[r²SCAN] PdSi (palladium silicide) (Pnma), MnP-type structure, axes b < a < c, in shear on (010) along [100], other stresses relaxed: change in volume when sheared to 1.4% strain = 0.0 %, change in volume when sheared to 3.5% strain = 0.1 %, change in volume when sheared to 7% strain = 0.5 %, change in volume when sheared to 10.5% strain = 1.0 %, change in volume when sheared to 14% strain = 1.7 %, change in volume when sheared to 17.5% strain = 2.5 %
[r²SCAN] HfO2 (hafnium oxide), knocked-on oxygen atom, monoclinic baddeleyite structure, axes a < b < c, β = 99°, bonded to 3 Hf, 192-atom cell at 0 K, kicked about 3° off [001], 69° from pointing at a bonded neighbour, on a line that passes 1.0 Å from the O atom 2.6 Å ahead, one trajectory after a recoil of 24.8 eV (remark: not checked against measurements; may be off, as a trajectory didn't conserve energy well): maximum potential energy along the trajectory relative to the perfect crystal = 19.62 eV
[PBEsol on HSE06 geometries] monoclinic ZrO2 (P21/c), Zr-site Si neighboring Zr-site Ti (Si_Zr–Ti_Zr), charge -1, spin 1/2, about C1 symmetry, nucleus: Zr with 7 O at 2.07 to 2.25 Å, 3.37 Å from the atom with the most spin (remark: not checked against measurements): quadrupolar coupling constant of ⁹¹Zr = -25.4 MHz
[RPBE//rev-vdW-DF2] an adlayer of C2H5 on Al-terminated D023-ZrAl3(110), 1.47 nm² cell (remark: not checked against measurements): E_f per adsorbate at 0.7 nm⁻² (average, referenced to CH4(g) and H2(g)) = 1.47 eV, E_f per adsorbate at 2.0 nm⁻² (average, referenced to CH4(g) and H2(g)) = 1.43 eV, E_f per adsorbate at 4.1 nm⁻² (average, referenced to CH4(g) and H2(g)) = 1.54 eV, E_f per adsorbate at 4.8 nm⁻² (average, referenced to CH4(g) and H2(g)) = 1.62 eV, E_f per adsorbate at 5.4 nm⁻² (average, referenced to CH4(g) and H2(g)) = 1.76 eV, E_f per adsorbate at 6.1 nm⁻² (average, referenced to CH4(g) and H2(g)) = 1.89 eV